Calculated properties

When Gd3Y13O24 (space group P1) is calculated with r2SCAN, with HSE06's ε∞, the largest coupling of a longitudinal thickness vibration is 0.0 %, the largest longitudinal piezoelectric voltage coefficient is 1.3 mV m/N, the largest harvesting figure e31,f²/ε is 0.0 GPa and the largest coupling of a shear thickness vibration is 0.0 %.